Within rev-vdW-DF2, the dissociation of adsorbed Ta(CO)2 to adsorbed Ta(CO) and CO on N-terminated ε-TaN(10-11) is found to have a TS Ta···C distance (bond cleavage) of 3.21 Å, an absolute value of the transition-state imaginary frequency, frozen slab of 61 1/cm, a total net Bader charge of the adsorbed species in the TS geometry of -0.59 e and a zero-point energy correction to the forward activation energy of 0.01 eV.